We ran transition-state theory on HSE06-D3(BJ)//r2SCAN+rVV10 on the ligand transfer O* + SiF4 → O-SiF3* + F*, which hands F to a top Zn atom (originally bonded to 3 O) on bare wurtzite ZnO(10-10) (1.34 nm² cell) (remark: not checked against measurements; a higher saddle may lie on the way; the saddle covers only a later part of the step) and found that its log10 of the unimolecular rate constant in s⁻¹ at 150 °C, adsorbed state to transition state is 6.6, its log10 of the unimolecular rate constant in s⁻¹ at 250 °C, adsorbed state to transition state is 7.8 and its log10 of the unimolecular rate constant in s⁻¹ at 350 °C, adsorbed state to transition state is 8.7.
When the F–Mg complex (F_N–Mg_Ga) in wurtzite gallium(III) nitride (P63mc) (charge -1, atom: F with 2 Ga at 1.90 to 2.20 Å and 1 Mg at 1.91 Å, part of the defect) is calculated with r2SCAN ΔSCF (remark: such values missed their lab check, which had only other elements), the F 1s binding energy minus that of fluorine substituting for nitrogen in charge state +2 is -2.26 eV, the initial-state contribution to the F 1s core-level shift relative to substitutional F on the N site in charge state +2 is -2.72 eV and the final-state relaxation contribution to the F 1s BE shift (reference: F on the N sublattice at charge +2) is 0.46 eV.
We ran DFT (PBEsol) on the polar Pca2₁ phase of HfO2 with 6.25 cat.% Ca and 12.5 cat.% Ta (zero stress, one Hf26Ta4Ca2O64 special quasirandom structure (SQS)) and found that its εr^S (static, mean) is 25.2, its κ along the long axis a (static, fixed strain) is 21.4, its strain-clamped static dielectric constant εbb is 29.9 and its εcc(0) at fixed strain, c being the polar axis is 24.5.
We ran harmonic transition-state theory on rev-vdW-DF2 on the reaction HBr* → Br* + H* on Si-terminated tetragonal MoSi2(112) precovered with 6.5 Br per nm² (periodic surface cell of 1.24 square nanometres) (remark: this method missed its lab check on clean surfaces' barriers; the surface itself rearranges; the layer has a lower arrangement that the search missed) and found that its log10 k_fwd (s⁻¹) at 200 °C is 9.0, its log10 k_fwd (s⁻¹) at 300 °C is 9.5 and its log10 k_fwd (s⁻¹) at 400 °C is 9.8.